Calculated properties

With r²SCAN+D4, we obtain for AlGa₃N₃P [Cm, No. 8] a theoretical widest gap near the Fermi level of 0.446 eV and a theoretical gap between filled and empty levels of 0.446 eV.